Simulation summary

At the r2SCAN level, MnCo5Ge3 (manganese cobalt germanide) (space group P63/mcm) shows a formation energy of -0.02 eV/atom.

According to r2SCAN, Co3Ga3Ge (cobalt gallium germanide) (space group R-3m) (remark: metallic, and in good metals electrons carry most of the heat) has a bulk over shear modulus of 2.14, a longitudinal sound speed of 5.62 km/s, a transverse sound speed of 3.01 km/s, a mean sound speed of 3.37 km/s, a Debye temperature of 427 K and a minimum lattice thermal conductivity of 1.2 W/(m K).